Relaxed structures from a DFT study of these cases:
- an O vacancy with added 2 H near the interface of amorphous Hf0.5Zr0.5O2 on amorphous SiO2
- an O vacancy near the interface of amorphous Hf0.5Zr0.5O2 on amorphous SiO2

They can include metastable forms and reference structures, such as a clean host or a free molecule. Learned potentials proposed many of the starting structures, and made any amorphous part.

A periodic cell (H2Hf20O149Si35Zr20, charge +1, net moment 1 μB), relaxed in r2SCAN:
226
Lattice="11 0 0 0 11 0 0 0 24.4819" pbc="T T T"
O 7.061 3.682 0.087
Hf 8.056 7.355 0.138
Si 8.029 2.374 0.203
Zr 3.29 10.742 0.264
O 0.797 8.647 0.49
O 1.228 3.288 0.558
Hf 4.338 7.572 0.923
O 7.078 1.245 0.955
O 9.339 2.784 1.106
Zr 10.629 4.658 1.151
O 6.251 7.988 1.231
Hf 10.791 10.257 1.25
O 1.565 0.263 1.314
O 8.706 5.802 1.431
O 9.064 8.725 1.392
Zr 7.295 10.072 1.489
O 3.988 0.855 1.902
O 3.396 9.231 1.937
O 9.125 0.134 2.067
Zr 2.26 2.136 2.079
O 0.661 5.911 2.311
O 4.243 3.324 2.477
O 3.437 6.676 2.498
Hf 5.715 1.925 2.704
O 0.255 1.703 3.042
O 7.405 3.025 2.975
O 0.283 9.157 2.991
O 5.864 10.793 2.95
Hf 9.277 1.935 3.126
Hf 7.891 5.011 3.148
O 9.816 4.167 3.249
Hf 1.685 7.642 3.265
O 7.536 9.107 3.31
O 1.784 3.638 3.447
Zr 9.411 8.401 3.529
Zr 3.728 10.458 3.548
Zr 3.92 4.986 3.645
O 5.94 5.465 3.598
O 2.588 1.048 3.985
O 8.337 6.639 4.345
O 8.171 0.674 4.407
Zr 0.371 5.043 4.383
O 10.986 7.13 4.458
O 2.745 8.766 4.585
O 5.386 1.686 4.657
O 2.213 6.004 4.682
Zr 6.74 10.112 4.876
Hf 1.129 2.056 4.979
O 9.963 2.392 5.261
O 4.725 10.168 5.263
O 3.924 3.889 5.402
O 7.57 4.369 5.431
O 9.163 9.261 5.422
O 6.19 8.182 5.533
O 0.273 0.229 5.566
Zr 6.524 6.2 5.631
O 4.474 6.317 5.629
O 1.284 3.889 5.888
Zr 9.21 0.425 6.136
O 10.153 5.267 6.123
Zr 9.77 7.344 6.196
Hf 4.186 8.367 6.192
Hf 4.456 2.162 6.335
O 2.431 1.588 6.642
Zr 8.971 3.664 6.607
Hf 2.781 5.173 6.613
O 7.298 10.696 6.79
Zr 0.978 10.14 7.037
O 7.997 6.68 7.097
O 0.483 8.133 7.165
O 2.872 9.643 7.339
O 8.415 1.844 7.371
O 4.863 0.545 7.597
O 5.906 2.873 7.632
O 3.245 6.973 7.618
O 9.995 10.444 7.818
O 3.412 3.689 8.002
O 5.104 8.756 8.014
O 1.244 5.538 8.066
O 0.053 2.961 8.182
O 5.78 5.714 8.187
Zr 6.737 0.959 8.291
Zr 1.883 2.203 8.557
O 8.757 4.207 8.643
O 1.236 0.252 8.725
Hf 1.622 7.438 8.786
Hf 7.783 6.061 8.986
Hf 3.978 10.316 8.998
Hf 5.108 4.001 9.235
Zr 10.848 4.622 9.281
O 9.772 6.482 9.375
Hf 4.845 7.312 9.38
O 3.463 1.372 9.601
O 3.141 8.459 9.729
O 6.039 10.484 9.736
O 6.907 7.627 9.832
O 0.448 8.881 9.799
Zr 10.367 10.629 9.773
O 8.38 1.096 9.908
O 3.865 5.619 10.109
O 5.96 2.323 10.193
O 6.826 4.736 10.321
O 1.475 3.586 10.404
O 1.108 6.281 10.566
Hf 7.976 3.129 10.654
O 9.059 9.249 10.732
H 8.046 0.677 10.763
O 10.993 1 11
O 9.879 3.754 11.009
H 3.975 3.591 11.129
Zr 10.381 7.602 11.056
Zr 7.022 9.296 11.089
O 5.071 8.27 11.336
O 3.831 10.572 11.338
Hf 4.228 1.617 11.473
Hf 2.506 5.121 11.54
Hf 0.311 2.649 11.958
O 8.947 6.587 12.082
O 7.47 10.995 12.112
Si 4.16 9.27 12.251
O 2.453 1.97 12.428
O 7.869 2.518 12.496
O 0.396 7.814 12.711
O 5.483 1.549 12.963
Si 7.064 1.231 13.091
O 0.997 4.383 13.077
O 3.467 5.873 13.089
O 7.283 8.219 13.102
O 2.957 8.658 13.126
O 5.281 9.75 13.369
Si 8.399 7.063 13.503
O 0.347 1.85 13.788
Si 1.894 1.442 13.907
O 2.083 10.869 14.018
Si 6.144 8.68 14.23
O 9.628 4.194 14.349
Si 0.085 7.623 14.277
O 7.693 5.911 14.376
O 9.48 7.836 14.439
Si 0.222 4.595 14.54
Si 4.305 6.039 14.458
O 5.314 7.333 14.459
Si 2.354 9.366 14.473
O 7.486 0.886 14.607
O 5.071 4.622 14.688
O 0.438 6.164 14.834
O 2.783 2.195 14.995
O 1 8.706 15.04
Si 8.397 4.75 15.279
O 6.994 9.4 15.395
O 3.452 9.331 15.657
O 7.21 3.781 15.839
O 3.455 6.298 15.829
Si 7.639 10.864 15.834
O 0.685 3.849 15.887
Si 5.594 3.917 16.063
O 4.923 2.47 16.376
O 9.175 10.907 16.365
Si 3.373 2.017 16.491
O 9.158 5.373 16.552
O 3.069 0.521 16.986
O 0.275 1.437 16.954
O 6.775 0.319 17.111
Si 0.864 2.95 17.215
Si 3.365 9.956 17.154
O 5.073 4.851 17.3
Si 4.194 6.227 17.284
O 2.467 2.933 17.474
O 5.29 7.398 17.509
Si 9.978 0.661 17.568
O 4.744 9.882 17.912
Si 8.906 5.71 18.106
O 2.356 9.074 18.051
O 7.58 6.556 18.244
Si 6.177 10.416 18.298
O 9.122 1.816 18.355
O 3.091 6.488 18.438
O 0.121 3.495 18.553
O 10.156 6.57 18.625
O 7.037 9.071 18.595
Si 6.433 7.563 18.65
O 10.35 10.572 18.707
O 8.678 4.351 18.939
Si 2.585 7.88 19.14
Si 9.667 3.11 19.186
O 6.029 0.306 19.611
O 1.195 7.598 19.838
Si 10.656 7.232 20
O 5.901 7.168 20.132
Si 9.899 10.204 20.225
O 3.618 8.37 20.303
O 9.864 8.599 20.366
O 8.438 10.777 20.593
Si 7.035 0.529 20.833
O 9.698 2.854 20.798
O 7.221 2.114 20.961
O 10.46 6.154 21.2
Si 4.724 7.561 21.178
O 10.958 10.898 21.243
Si 8.396 2.861 21.773
O 3.975 6.267 21.801
O 7.864 4.336 22.149
O 6.321 10.977 22.164
O 5.401 8.501 22.335
Si 0.453 0.32 22.711
O 1.023 1.855 22.714
O 1.066 7.487 22.665
O 5.238 4.213 22.781
Si 10.684 6.574 22.752
O 2.631 4.097 22.881
Si 3.911 5.132 22.975
Si 6.122 9.72 23.127
O 1.742 10.259 23.053
O 8.589 2.05 23.183
Si 6.72 4.627 23.272
O 9.457 7.451 23.271
Si 1.991 2.803 23.629
Si 1.624 8.642 23.608
O 6.786 6.165 23.67
O 10.823 5.336 23.794
O 7.5 9.324 23.89
O 10.434 10.998 23.897
O 3.203 8.585 23.977
O 3.102 1.794 24.263
O 3.951 5.906 24.392
O 5.256 10.236 24.422

A periodic cell (H2Hf20O149Si35Zr20, charge +2), relaxed in r2SCAN:
226
Lattice="11 0 0 0 11 0 0 0 24.4819" pbc="T T T"
O 7.012 3.655 0.122
Hf 7.989 7.339 0.097
Si 7.966 2.331 0.187
Zr 3.229 10.73 0.259
O 0.663 8.63 0.456
O 1.129 3.271 0.563
Hf 4.281 7.578 0.89
O 7.009 1.218 0.969
O 9.287 2.755 1.072
Zr 10.573 4.669 1.139
O 6.2 8.003 1.233
O 1.519 0.216 1.342
Hf 10.739 10.238 1.264
O 8.651 5.791 1.4
O 8.998 8.671 1.433
Zr 7.253 10.052 1.505
O 3.949 0.832 1.896
O 9.062 0.126 2.048
O 3.348 9.219 1.961
Zr 2.208 2.114 2.056
O 4.208 3.303 2.446
O 0.539 5.975 2.356
O 3.382 6.674 2.47
Hf 5.669 1.9 2.684
O 0.231 1.665 3.03
O 7.373 2.964 2.991
O 0.21 9.082 2.99
O 5.827 10.771 2.981
Hf 9.262 1.911 3.107
Hf 7.806 4.963 3.076
O 9.763 4.15 3.221
Hf 1.684 7.66 3.3
O 1.718 3.639 3.395
O 7.552 9.138 3.369
Zr 9.354 8.265 3.513
Zr 3.895 4.974 3.581
O 5.886 5.457 3.554
Zr 3.714 10.447 3.571
O 2.606 1.071 4.002
O 8.274 6.598 4.229
Zr 0.307 5.055 4.364
O 8.247 0.605 4.45
O 2.185 6.015 4.639
O 10.948 7.166 4.614
O 2.795 8.744 4.592
O 5.411 1.666 4.678
Zr 6.721 10.129 4.905
Hf 1.116 2.085 4.96
O 9.977 2.398 5.249
O 3.861 3.868 5.329
O 4.702 10.194 5.34
O 7.473 4.37 5.397
O 0.324 0.207 5.544
O 6.197 8.206 5.547
O 9.22 9.049 5.478
Zr 6.566 6.23 5.645
O 4.488 6.314 5.656
O 1.242 3.911 5.845
O 10.061 5.284 6.033
Zr 9.313 0.38 6.139
Hf 4.209 8.345 6.232
Hf 4.419 2.185 6.302
Zr 8.902 3.695 6.535
Zr 9.928 7.344 6.473
Hf 2.762 5.225 6.55
O 2.357 1.543 6.685
O 7.396 10.608 6.817
O 8.033 6.684 7.143
O 8.411 1.851 7.233
O 0.404 8.521 7.235
Zr 1.26 10.617 7.198
O 2.81 9.424 7.413
O 5.905 2.865 7.598
O 1.067 5.832 7.698
O 3.325 6.88 7.741
O 4.712 0.665 7.76
O 3.438 3.773 7.9
O 10.394 10.924 7.98
O 5.086 8.758 8.065
Zr 6.791 0.951 8.202
O 0.376 2.999 8.303
O 5.815 5.718 8.276
O 8.954 4.261 8.559
Hf 1.617 7.664 8.636
Zr 2.173 2.382 8.812
O 2.123 0.363 9.025
Hf 7.817 6.08 9.145
O 9.849 6.704 9.128
Hf 4.019 10.244 9.078
Zr 10.995 4.755 9.167
Hf 5.174 3.963 9.263
Hf 4.776 7.24 9.45
O 6.086 10.565 9.645
O 8.489 1.019 9.676
O 3.106 8.456 9.794
O 6.785 7.617 9.861
O 0.423 8.998 9.938
Zr 10.148 10.754 9.964
O 6.273 2.181 10.132
O 3.827 2.526 10.128
O 6.97 4.487 10.199
O 1.124 6.318 10.213
O 3.995 5.508 10.345
H 6.078 1.282 10.461
Hf 8.279 2.919 10.474
O 1.516 3.737 10.551
O 9.039 9.214 10.776
O 9.981 3.936 10.947
Zr 10.466 7.564 10.975
Zr 7.017 9.397 11.008
O 10.933 1.112 11.094
O 4.999 8.562 11.317
O 8.648 6.467 11.428
O 4 10.935 11.366
Hf 2.399 5.452 11.817
Hf 3.982 1.962 12.005
Hf 0.309 2.83 11.976
O 7.257 10.945 12.209
H 3.532 3.868 12.345
Si 4.162 9.576 12.292
O 8.154 2.394 12.352
O 0.884 6.949 12.474
O 2.131 1.683 12.66
Si 8.306 6.907 12.945
O 7.211 8.144 12.902
O 5.638 1.865 13.013
O 2.738 9.224 12.963
Si 7.175 1.308 13.079
O 1.057 4.381 13.183
O 3.451 6.308 13.268
O 9.72 7.647 13.369
O 5.209 9.767 13.546
Si 0.209 7.16 13.948
O 7.796 5.83 14
O 0.2 2.338 14.076
Si 1.522 1.407 14.18
Si 6.265 8.708 14.181
O 1.148 10.864 14.299
Si 1.993 9.491 14.391
O 7.639 1.004 14.594
O 9.512 4.016 14.586
Si 4.328 6.239 14.615
Si 0.147 4.233 14.665
O 4.93 4.73 14.733
O 5.498 7.39 14.661
O 0.902 8.37 14.711
O 0.152 5.896 14.881
O 2.723 1.857 15.131
Si 8.303 4.866 15.23
O 7.316 9.431 15.168
O 3.08 9.566 15.557
Si 7.874 10.884 15.726
O 7.111 3.922 15.79
Si 5.51 3.945 16.042
O 3.532 6.493 16.017
O 0.674 3.837 16.148
O 4.945 2.437 16.244
O 9.422 10.904 16.224
O 8.779 5.815 16.45
Si 3.454 1.926 16.593
O 0.479 1.338 17.041
O 7.061 0.213 17.074
Si 3.475 9.925 17.079
O 5.038 9.662 17.248
O 3.329 0.506 17.316
Si 0.989 2.869 17.398
O 4.957 4.729 17.357
Si 10.123 0.57 17.539
O 2.6 2.917 17.538
Si 4.224 6.177 17.463
O 5.44 7.179 17.782
Si 8.941 5.741 18.058
O 2.626 9.04 18.11
Si 6.274 10.244 18.083
O 9.234 1.702 18.301
O 10.278 6.509 18.53
O 8.867 4.218 18.552
O 3.128 6.443 18.62
O 7.117 8.953 18.586
O 10.384 10.444 18.673
O 0.282 3.278 18.794
O 7.728 6.428 18.815
Si 6.547 7.469 18.908
Si 9.713 3.004 19.148
Si 2.642 7.878 19.241
O 5.906 0.1 19.401
O 1.176 7.713 19.816
Si 10.666 7.207 19.935
Si 9.825 10.128 20.171
O 9.787 8.521 20.317
O 5.958 7.275 20.399
O 8.345 10.712 20.439
O 3.612 8.368 20.458
Si 6.886 0.36 20.661
O 9.479 2.822 20.747
O 7.025 1.945 20.893
O 10.475 6.126 21.144
Si 4.68 7.524 21.343
O 10.806 10.853 21.253
Si 8.171 2.744 21.703
O 3.911 6.185 21.822
O 6.184 10.727 21.97
O 7.636 4.217 22.088
O 1.003 7.484 22.644
O 5.276 8.347 22.631
Si 0.337 0.299 22.703
O 0.908 1.836 22.701
Si 10.63 6.558 22.703
O 2.504 4.076 22.89
O 5.103 4.134 22.901
Si 3.795 5.084 23.017
O 1.642 10.258 23.039
O 8.415 1.975 23.139
O 9.37 7.407 23.209
Si 6.054 9.674 23.154
Si 6.606 4.561 23.297
Si 1.869 2.778 23.623
Si 1.52 8.651 23.596
O 6.726 6.1 23.693
O 10.767 5.343 23.785
O 10.352 0 23.926
O 7.46 9.342 23.906
O 3.09 8.612 24.014
O 2.984 1.782 24.278
O 3.829 5.901 24.411
O 5.209 10.292 24.415

A periodic cell (H2Hf20O149Si35Zr20, charge +2), relaxed in r2SCAN:
226
Lattice="11 0 0 0 11 0 0 0 24.4819" pbc="T T T"
Si 7.96 2.349 0.196
O 7.045 3.728 0.168
Zr 3.247 10.717 0.283
O 0.695 8.628 0.437
O 1.168 3.267 0.532
Hf 4.304 7.566 0.911
O 7.001 1.239 0.96
O 9.278 2.779 1.075
Zr 10.638 4.674 1.077
O 8.744 5.794 1.167
O 6.225 8.013 1.215
Hf 10.741 10.225 1.252
O 1.516 0.215 1.357
O 9.001 8.679 1.402
Zr 7.248 10.063 1.514
O 3.95 0.818 1.921
O 9.071 0.138 2.038
O 3.381 9.22 1.962
Zr 2.219 2.116 2.058
O 0.52 5.993 2.33
O 4.171 3.267 2.439
O 3.364 6.669 2.47
Hf 5.645 1.891 2.744
Hf 7.783 4.921 2.703
O 0.212 1.731 3.033
O 7.363 2.944 3.001
O 0.185 9.059 2.98
O 5.841 10.777 3.003
Hf 9.236 1.909 3.115
O 9.705 4.184 3.146
Hf 1.664 7.64 3.298
O 1.735 3.684 3.354
O 5.877 5.351 3.396
O 7.566 9.145 3.359
Zr 9.34 8.229 3.496
Zr 3.807 4.941 3.575
Zr 3.711 10.446 3.585
O 8.203 6.474 3.948
O 2.556 1.053 4.008
Zr 0.236 5.055 4.336
O 8.226 0.599 4.461
O 2.119 6.012 4.62
O 10.893 7.143 4.614
O 2.758 8.748 4.584
O 5.322 1.674 4.71
Hf 1.067 2.082 4.947
Zr 6.734 10.089 4.949
O 9.879 2.428 5.26
O 3.768 3.839 5.323
Zr 6.552 6.157 5.325
O 4.708 10.136 5.319
O 0.214 0.233 5.483
O 4.474 6.255 5.499
O 6.194 8.158 5.506
O 9.138 8.93 5.47
O 7.263 4.276 5.591
O 1.159 3.914 5.804
O 9.969 5.27 5.988
Zr 9.217 0.475 6.2
Hf 4.231 8.267 6.173
Hf 4.354 2.206 6.367
Zr 9.908 7.31 6.5
Zr 8.815 3.711 6.562
Hf 2.702 5.174 6.554
O 2.28 1.526 6.688
O 7.388 10.67 6.837
O 7.958 6.629 6.964
Zr 1.248 10.543 7.038
O 0.383 8.568 7.19
O 2.815 9.356 7.338
O 8.38 1.893 7.409
O 0.978 5.92 7.63
O 3.324 6.852 7.649
O 4.747 0.572 7.66
O 5.77 2.868 7.669
O 3.27 3.776 7.942
O 5.085 8.715 8.02
O 10.411 10.974 7.954
O 0.291 3.141 8.233
Zr 6.674 1.039 8.333
O 5.704 5.689 8.331
Hf 1.67 7.707 8.528
O 8.858 4.3 8.608
O 2.035 0.2 8.881
Zr 1.975 2.267 8.866
Hf 7.678 6.06 8.899
O 9.744 6.772 9.018
Hf 4.001 10.217 8.985
Zr 10.932 4.818 9.143
Hf 5.033 3.926 9.435
Hf 4.809 7.237 9.43
O 6.123 10.493 9.637
O 3.76 2.202 9.82
O 6.916 7.653 9.762
O 3.141 8.443 9.763
O 8.628 1.062 9.946
O 0.537 9.057 9.864
Zr 10.516 10.81 9.888
O 6.282 2.238 10.113
O 1.052 6.453 10.144
O 6.88 4.703 10.309
O 3.82 5.637 10.345
O 0.485 1.409 10.575
Hf 8.116 3.17 10.567
O 1.561 3.952 10.56
O 9.171 9.354 10.698
H 8.191 0.685 10.768
Zr 10.387 7.635 10.811
O 9.985 3.963 10.928
Zr 7.105 9.341 10.955
O 3.976 10.755 11.239
O 5.133 8.411 11.254
H 4.714 3.694 11.431
O 8.825 6.586 11.636
Hf 4.372 1.8 11.694
Hf 2.242 5.634 11.705
Hf 0.377 2.894 11.927
O 7.501 10.999 12.079
Si 4.243 9.423 12.158
O 8.181 2.489 12.411
O 2.565 2.129 12.487
O 0.685 7.062 12.462
O 7.26 8.187 12.922
O 2.945 8.799 12.87
Si 7.301 1.279 13.07
O 5.741 1.703 13.071
Si 8.364 6.974 13.118
O 1.024 4.421 13.24
O 3.394 6.083 13.25
O 5.288 9.793 13.381
O 0.332 1.847 13.637
O 9.608 7.73 13.84
Si 1.886 1.517 13.874
O 2.129 10.951 13.904
O 7.743 5.822 14.04
Si 0.186 7.403 13.996
Si 6.236 8.706 14.141
Si 2.313 9.412 14.248
O 9.678 4.207 14.525
Si 4.339 6.141 14.55
O 5.413 7.386 14.508
O 0.894 8.732 14.527
O 7.793 0.907 14.557
Si 0.258 4.594 14.724
O 5.051 4.684 14.695
O 0.435 6.183 14.997
O 2.689 2.216 15.056
Si 8.348 4.856 15.214
O 7.209 9.404 15.219
O 3.273 9.239 15.513
Si 7.87 10.83 15.744
O 7.213 3.829 15.756
Si 5.6 3.898 16.014
O 3.578 6.378 15.971
O 0.714 3.853 16.069
O 4.973 2.416 16.238
O 9.395 10.803 16.302
Si 3.437 1.966 16.471
O 8.827 5.774 16.452
O 3.212 0.447 16.921
O 7.014 0.254 17.039
O 0.423 1.359 16.979
Si 3.472 9.869 16.993
Si 0.987 2.862 17.33
O 5.08 4.717 17.328
Si 4.327 6.161 17.403
O 4.992 9.716 17.41
O 2.595 2.849 17.538
Si 10.118 0.564 17.552
O 5.546 7.191 17.64
O 2.574 9.057 18.049
Si 8.965 5.733 18.064
Si 6.285 10.31 18.116
O 9.226 1.697 18.322
O 10.326 6.474 18.503
O 8.835 4.225 18.595
O 3.249 6.48 18.566
O 7.14 9.01 18.577
O 0.268 3.313 18.709
O 10.441 10.476 18.703
O 7.791 6.502 18.795
Si 6.579 7.51 18.837
Si 9.724 3.013 19.142
Si 2.68 7.891 19.176
O 5.975 0.182 19.43
O 1.232 7.66 19.764
Si 10.716 7.192 19.898
Si 9.873 10.125 20.186
O 5.934 7.269 20.298
O 9.846 8.513 20.285
O 3.624 8.404 20.405
O 8.395 10.712 20.482
Si 6.957 0.422 20.685
O 9.559 2.854 20.757
O 7.116 2.011 20.875
O 10.536 6.114 21.108
Si 4.697 7.561 21.285
O 10.866 10.828 21.267
Si 8.247 2.795 21.714
O 3.949 6.226 21.819
O 6.223 10.846 22
O 7.724 4.267 22.124
O 5.322 8.426 22.527
O 1.063 7.51 22.6
Si 0.393 0.299 22.707
O 0.968 1.833 22.683
Si 10.706 6.563 22.656
O 2.578 4.067 22.875
O 5.171 4.163 22.87
Si 3.852 5.102 22.999
O 9.441 7.42 23.141
Si 6.069 9.734 23.127
O 1.698 10.263 23.055
O 8.425 2.013 23.151
Si 6.657 4.613 23.299
Si 1.932 2.772 23.607
Si 1.57 8.649 23.588
O 10.877 5.354 23.731
O 6.736 6.159 23.663
O 10.392 0.012 23.919
O 7.478 9.388 23.872
O 3.137 8.593 24.016
O 3.023 1.769 24.288
O 3.88 5.893 24.408
O 5.223 10.303 24.408
Hf 8.039 7.417 24.475

A periodic cell (H2Hf20O149Si35Zr20, charge +3, net moment 1 μB), relaxed in r2SCAN:
226
Lattice="11 0 0 0 11 0 0 0 24.4819" pbc="T T T"
O 6.987 3.669 0.103
Hf 7.98 7.376 0.053
Si 7.938 2.336 0.161
Zr 3.226 10.715 0.25
O 0.68 8.621 0.471
O 1.13 3.285 0.6
O 6.995 1.219 0.946
Hf 4.275 7.564 0.891
O 9.249 2.769 1.066
Zr 10.531 4.662 1.08
O 6.186 8.018 1.233
O 8.646 5.77 1.306
Hf 10.718 10.217 1.271
O 1.504 0.206 1.356
O 8.978 8.665 1.438
Zr 7.226 10.061 1.506
O 3.92 0.832 1.911
O 3.371 9.229 1.939
O 9.036 0.118 2.054
Zr 2.177 2.075 2.065
O 0.485 5.943 2.363
O 4.096 3.3 2.488
O 3.34 6.675 2.471
Hf 5.601 1.91 2.713
Hf 7.776 4.937 2.937
O 0.163 1.649 3.016
O 7.319 2.948 2.978
O 0.178 9.06 3.004
O 5.819 10.8 2.992
Hf 9.191 1.892 3.096
O 9.699 4.133 3.203
Hf 1.646 7.637 3.315
O 7.538 9.162 3.383
O 5.865 5.433 3.498
Zr 9.32 8.268 3.537
O 1.611 3.594 3.559
Zr 3.868 5.004 3.61
Zr 3.702 10.434 3.555
O 2.508 1.006 3.986
O 8.242 6.54 4.115
Zr 0.205 5.067 4.33
O 8.209 0.622 4.479
O 2.13 5.991 4.637
O 10.904 7.153 4.638
O 2.762 8.738 4.579
O 5.283 1.694 4.684
Hf 1.004 1.976 4.941
Zr 6.708 10.13 4.941
O 9.911 2.406 5.309
O 3.777 3.878 5.346
O 4.689 10.159 5.309
O 7.418 4.316 5.406
O 0.191 0.148 5.479
Zr 6.574 6.198 5.518
O 6.208 8.185 5.537
O 9.16 8.973 5.524
O 4.478 6.291 5.58
O 1.222 3.889 5.81
O 10.062 5.228 6.061
Zr 9.205 0.432 6.218
Hf 4.231 8.322 6.187
Hf 4.335 2.212 6.356
Zr 9.935 7.322 6.52
Zr 8.827 3.702 6.585
Hf 2.796 5.248 6.602
O 2.257 1.507 6.668
O 7.366 10.675 6.839
O 8.014 6.593 7.04
Zr 1.252 10.544 7.059
O 0.389 8.569 7.228
O 8.387 1.887 7.415
O 2.811 9.365 7.353
O 5.791 2.895 7.613
O 1.056 5.929 7.617
O 4.737 0.596 7.652
O 3.379 6.888 7.711
O 3.295 3.787 7.946
O 5.095 8.775 8.017
O 10.415 10.98 7.975
O 0.353 3.198 8.12
Zr 6.663 1.061 8.319
O 5.79 5.71 8.309
O 8.882 4.295 8.631
Hf 1.684 7.717 8.567
O 2.036 0.209 8.9
Zr 1.98 2.278 8.898
Hf 7.76 6.093 9.041
O 9.82 6.785 9.013
Hf 4.004 10.252 9.012
Zr 10.959 4.832 9.13
Hf 5.067 3.942 9.414
Hf 4.844 7.271 9.4
O 6.111 10.547 9.649
O 6.92 7.735 9.706
O 3.792 2.181 9.798
O 3.162 8.471 9.773
O 0.551 9.045 9.912
Zr 10.523 10.811 9.907
O 8.659 1.068 9.972
O 6.315 2.273 10.072
O 1.077 6.432 10.138
O 6.886 4.711 10.334
O 3.871 5.646 10.304
O 0.491 1.442 10.54
O 1.591 3.929 10.523
Hf 8.141 3.171 10.576
O 9.184 9.343 10.703
H 8.22 0.694 10.797
O 10.021 3.97 10.919
Zr 10.431 7.639 10.878
Zr 7.111 9.384 10.947
O 5.153 8.429 11.237
O 3.986 10.765 11.266
H 4.697 3.705 11.409
O 8.723 6.516 11.422
Hf 4.37 1.809 11.696
Hf 2.32 5.606 11.682
Hf 0.4 2.9 11.935
O 7.536 0.015 12.088
Si 4.27 9.422 12.169
O 8.193 2.505 12.421
O 0.848 7.03 12.42
O 2.565 2.14 12.484
Si 8.355 6.916 12.943
O 7.272 8.151 12.859
O 2.978 8.794 12.883
Si 7.316 1.291 13.083
O 5.753 1.708 13.051
O 1.043 4.422 13.243
O 3.46 6.071 13.218
O 9.706 7.716 13.423
O 5.338 9.774 13.378
O 0.339 1.838 13.628
Si 1.895 1.516 13.878
Si 0.237 7.392 13.9
O 2.143 10.951 13.882
O 7.841 5.808 13.964
Si 6.292 8.678 14.12
Si 2.312 9.414 14.239
Si 4.38 6.129 14.538
O 5.473 7.361 14.506
O 0.872 8.74 14.463
O 7.79 0.911 14.57
O 9.699 4.158 14.55
Si 0.267 4.593 14.724
O 5.075 4.668 14.677
O 0.348 6.204 14.95
O 2.704 2.21 15.053
Si 8.375 4.857 15.198
O 7.298 9.373 15.169
O 3.24 9.226 15.52
O 7.229 3.846 15.736
Si 7.908 10.81 15.736
O 3.595 6.374 15.942
Si 5.615 3.889 16.007
O 0.766 3.9 16.076
O 4.995 2.403 16.226
O 9.435 10.805 16.282
O 8.819 5.817 16.418
Si 3.457 1.959 16.473
O 3.221 0.441 16.918
O 7.044 0.194 17.033
O 0.443 1.385 16.952
Si 3.466 9.861 16.996
Si 1.013 2.881 17.328
O 5.076 4.708 17.31
Si 4.314 6.148 17.391
O 4.996 9.697 17.375
Si 10.147 0.578 17.534
O 2.621 2.852 17.536
O 5.525 7.177 17.658
Si 8.963 5.75 18.035
O 2.565 9.055 18.053
Si 6.281 10.278 18.111
O 9.239 1.703 18.291
O 8.857 4.226 18.521
O 3.216 6.464 18.536
O 10.313 6.498 18.496
O 7.112 8.979 18.612
O 0.283 3.317 18.705
O 10.477 10.501 18.697
O 7.776 6.475 18.789
Si 6.559 7.475 18.859
Si 9.729 3.022 19.11
Si 2.669 7.876 19.168
O 5.96 0.174 19.407
O 1.231 7.636 19.785
Si 10.702 7.202 19.899
Si 9.879 10.149 20.169
O 5.921 7.21 20.321
O 9.854 8.538 20.279
O 3.632 8.391 20.381
O 8.395 10.731 20.431
Si 6.95 0.412 20.658
O 9.533 2.873 20.722
O 7.091 2 20.868
O 10.478 6.133 21.115
Si 4.676 7.54 21.286
O 10.84 10.855 21.28
Si 8.228 2.796 21.687
O 3.883 6.235 21.828
O 6.244 10.804 21.977
O 7.683 4.262 22.092
O 5.299 8.402 22.535
O 0.997 7.503 22.63
Si 0.345 0.308 22.73
O 0.906 1.848 22.743
Si 10.633 6.565 22.668
O 5.117 4.168 22.835
O 2.514 4.083 22.908
Si 3.803 5.104 22.998
O 8.443 2.013 23.123
Si 6.058 9.714 23.115
O 1.654 10.267 23.076
O 9.375 7.411 23.187
Si 6.612 4.589 23.269
Si 1.876 2.795 23.649
Si 1.526 8.644 23.601
O 10.779 5.341 23.746
O 6.709 6.127 23.681
O 7.446 9.359 23.899
O 10.351 10.994 23.943
O 3.101 8.591 24.002
O 2.973 1.791 24.324
O 3.853 5.885 24.414
O 5.192 10.314 24.375
